{"formula": "Si(111), with one H on each top Si atom", "case": "recoil ejection of Si from the surface, kick along the outward normal to the Si atom, which has 4 Si-Si bonds to the surface and lies 2.26 Å below the highest atom, 1.15 nm² cell at 0 K, one trajectory after a recoil of 13.28 eV", "xc": "r²SCAN molecular dynamics", "force pulling the Si back (at 5.74 fs) [eV/Å]": 3.49, "force pulling the Si back (at 11.88 fs) [eV/Å]": 2.78, "force pulling the Si back (at 17.35 fs) [eV/Å]": 2.19, "force pulling the Si back (at 24.35 fs) [eV/Å]": 3.09, "force pulling the Si back (at 30.72 fs) [eV/Å]": 2.72, "force pulling the Si back (at 39.22 fs) [eV/Å]": 3.33}